Simulation summary

## Cr1 Ru1 Ta1 V1 (space group No. 216)
DFT-r2SCAN results
per-atom electron population of the occupied Ta(5d) states: 3.9
mean energy of the filled tantalum 5d states measured from the Fermi level: -3.11 eV
per-atom electron population of the occupied V(3d) states: 3.8
mean energy of the filled vanadium 3d states measured from the Fermi level: -2.34 eV
per-atom electron population of the occupied Cr(3d) states: 5.3
mean energy of the filled chromium 3d states measured from the Fermi level: -1.77 eV

## Ag1 Ga1 Sc1 Sn1 (space group No. 47)
DFT-r2SCAN results
C44: 50.6 GPa
C55: 38.9 GPa
C66: 41.7 GPa